Calculated properties

Ge3C (P-4m2) | PBEsol | density of states N(E) averaged over approximately EF ± 0.4 eV: 0.110 states/eV per atom
ZnCuBaAs2 (I-4m2) | r2SCAN | density of states N(E) averaged over approximately EF ± 0.4 eV: 0.399 states/eV per atom
Sn2PbAu2Mg (R3m), Ge replacing Sn (Ge_Sn) (3-fold site), 12.5% Ge-doped | LDA | density of states N(E) averaged over approximately EF ± 0.4 eV: 0.399 states/eV per atom
TaCrC2 (P-6) | PBE | density of states N(E) averaged over approximately EF ± 0.4 eV: 0.462 states/eV per atom
ordered Hf1.5Ti0.5CN (R3m), Zr replacing Hf (Zr_Hf) (site 1 of 3), 8.33% Zr-doped | PBEsol | density of states N(E) averaged over approximately EF ± 0.4 eV: 0.264 states/eV per atom
MnCrSb2 (P-3m1) | revPBE | density of states N(E) averaged over approximately EF ± 0.4 eV: 0.579 states/eV per atom | spin polarization around the Fermi energy: 13.27 % | highest spin magnetic moment among all atomic sites: 3.400 μ_B
HfSTe (P-6m2) | r2SCAN+rVV10 | density of states N(E) averaged over approximately EF ± 0.4 eV: 0.473 states/eV per atom
ordered Ba0.5Sr0.5Ga1.5Al0.5 (P3m1), La replacing Sr (La_Sr), 1 in every 4 substituted | PBEsol | density of states N(E) averaged over approximately EF ± 0.4 eV: 0.611 states/eV per atom
NbTiB4 (P-3m1) | SCAN | density of states N(E) averaged over approximately EF ± 0.4 eV: 0.249 states/eV per atom
InTi2C MAX phase | PBEsol | density of states N(E) averaged over approximately EF ± 0.4 eV: 0.363 states/eV per atom
Mn2IrFe (Fm-3m), neutral Ir-on-Fe antisite defect (Ir_Fe), 32-site supercell | LAK | density of states N(E) averaged over approximately EF ± 0.4 eV: 0.996 states/eV per atom | spin polarization around the Fermi energy: -8.82 % | total spin magnetic moment of the cell: 78.09 μ_B | highest spin magnetic moment among all atomic sites: 3.473 μ_B
In2BAs3 (P3m1), neutral vacant As site (Va_As) (next to 1 B), biaxially strained by +3% in the (0001) plane (ordered-cell indices), supercell of 24 atoms | WC | density of states N(E) averaged over approximately EF ± 0.4 eV: 0.196 states/eV per atom